Al5As3O3 [Pmm2] | HSE06 | transverse speed of sound in a polycrystal 3.353 km/s | elastic Debye temperature 416.9 K